Computed values

| compound | symmetry | case | theory | ⁶⁹Ga quadrupole coupling constant [MHz] | integrated spin magnetization in the atom's Voronoi volume [electrons] |
|---|---|---|---|---|---|
| wurtzite GaN | P63mc | Mn on Ga's site next to interstitial Be, charge +1, spin 5/2, about Cs symmetry, nucleus: Ga with 4 N at 1.90 to 1.96 Å, 3.0 Å from the atom with the most spin, mean of 2 alike | DD-PBE0 on HSE06 geometries | 9.23 | 0.013 |